First-principles data

| compound | symmetry | system | method | result |
|---|---|---|---|---|
| TiZr$_{7}$N$_{8}$ | P4/mmm, #123 | - | r²SCAN | DOS within ~0.4 eV of E$_{F}$ 0.337 states/eV per atom |
| Cu$_{3}$Pt$_{12}$W | P4/mmm, #123 | point defect Ni$_{Pt}$ (site 5 of 5), 4.17% Ni-doped | TM | DOS within ~0.4 eV of E$_{F}$ 0.849 states/eV per atom; spin polarization near the Fermi level -3.47 %; net spin magnetic moment per cell 1.343 μB; highest spin moment of any atom 0.767 μB |
| AlSnS2 | R-3m | - | HSE06 | DOS within ~0.4 eV of E$_{F}$ 0.144 states/eV per atom |
| A15 Mo$_{3}$Si | Pm-3n, #223 | point defect Nb$_{Si}$, 12.5% Nb-doped | r²SCAN+rVV10+SOC | DOS within ~0.4 eV of E$_{F}$ 0.522 states/eV per atom |
| ZnZr$_{2}$HfP | Cmc2$_{1}$, #36 | - | BLYP | DOS within ~0.4 eV of E$_{F}$ 0.734 states/eV per atom |
| SnZn$_{6}$Ag$_{6}$ | C2/m, #12 | point defect Va$_{Zn}^{×}$ (site 2 of 3), 26 atoms/cell | SCAN+rVV10 | DOS within ~0.4 eV of E$_{F}$ 0.283 states/eV per atom |
| Al$_{3}$GaCu$_{4}$Y$_{2}$ | C222, #21 | point defect Zn$_{Al}$ (4-fold site), 1 in every 9 substituted | r²SCAN | DOS within ~0.4 eV of E$_{F}$ 0.465 states/eV per atom |
| Zr$_{2}$Hf$_{3}$S$_{6}$Te$_{4}$ | P1, #1 | point defect Va$_{S}^{×}$ (site 4 of 6), 30 atoms/cell | optB88-vdW | DOS within ~0.4 eV of E$_{F}$ 0.393 states/eV per atom |
| Nb$_{2}$ScLuSi$_{2}$ | P4mm, #99 | - | rSCAN | DOS within ~0.4 eV of E$_{F}$ 0.717 states/eV per atom |
| PdTi$_{5}$ | P4/mmm, #123 | point defect Ti$_{Pd}^{×}$, 24 atoms/cell | HISS | DOS within ~0.4 eV of E$_{F}$ 0.899 states/eV per atom |
| AlNdSi$_{2}$ | P-3m1, #164 | - | HSE12 | DOS within ~0.4 eV of E$_{F}$ 0.244 states/eV per atom; spin polarization near the Fermi level 2.58 %; highest spin moment of any atom 3.039 μB |
| Al$_{6}$Ni$_{3}$Co$_{2}$Ru | I4mm, #107 | - | PBEsol | DOS within ~0.4 eV of E$_{F}$ 0.517 states/eV per atom; highest spin moment of any atom 0.000 μB; spin polarization near the Fermi level -3.04 % |
| Sn$_{4}$Ru$_{4}$Sr$_{3}$ | I-42m, #121 | point defect Va$_{Sn}^{×}$, 33 atoms/cell | r²SCAN+SOC | DOS within ~0.4 eV of E$_{F}$ 0.681 states/eV per atom |
| Mo5Ag | C2/m | neutral Ag-on-Mo antisite (site 3 of 3), 36-atom cell | r²SCAN | DOS within ~0.4 eV of E$_{F}$ 0.621 states/eV per atom |
| As$_{2}$SO | P-1, #2 | - | optB88-vdW | DOS within ~0.4 eV of E$_{F}$ 0.172 states/eV per atom |
| Al$_{10}$NiMo | R-3, #148 | point defect Pd$_{Ni}$, 1 in every 4 substituted | LDA | DOS within ~0.4 eV of E$_{F}$ 0.500 states/eV per atom |
| Mo$_{4}$W$_{4}$Nb$_{5}$Ta | Amm2, #38 | - | HSE06 | DOS within ~0.4 eV of E$_{F}$ 0.515 states/eV per atom; energy relative to the composition-weighted average of Ta$_{3}$W$_{2}$Mo$_{2}$ and Nb$_{3}$W$_{2}$Mo$_{2}$ in their Fmmm forms 0.246 meV atom⁻¹ |
| SnIrCa | P31m, #157 | point defect Va$_{Ir}^{×}$ (next to 3 Ca and 6 Sn), 27 atoms/cell | PBEsol | DOS within ~0.4 eV of E$_{F}$ 0.571 states/eV per atom |
| MnPtCu2 | I4/mmm | Ga substituting for Cu, 25% Ga | r²SCAN+rVV10 | DOS within ~0.4 eV of E$_{F}$ 0.282 states/eV per atom; spin polarization near the Fermi level -7.99 %; net spin magnetic moment per cell 8.397 μB; highest spin moment of any atom 4.010 μB |
| InZn$_{7}$Ca$_{2}$ | C222, #21 | - | r²SCAN+D3(BJ) | DOS within ~0.4 eV of E$_{F}$ 0.398 states/eV per atom |
| MoWNb$_{2}$Se$_{8}$ | P-6m2, #187 | - | rVV10 | DOS within ~0.4 eV of E$_{F}$ 0.441 states/eV per atom |
| MoP | P3m1, #156 | point defect Zr$_{Mo}$, 1 in every 18 substituted | AM05 | DOS within ~0.4 eV of E$_{F}$ 0.432 states/eV per atom |
| FeZr$_{3}$Si$_{3}$ | C2/m, #12 | point defect Mn$_{Fe}$, 1 in every 6 substituted | TM | DOS within ~0.4 eV of E$_{F}$ 0.535 states/eV per atom |
| Ta$_{3}$AsP$_{2}$ | P-6m2, #187 | point defect Bi$_{P}$, 1 in every 8 substituted | LDA | DOS within ~0.4 eV of E$_{F}$ 0.234 states/eV per atom |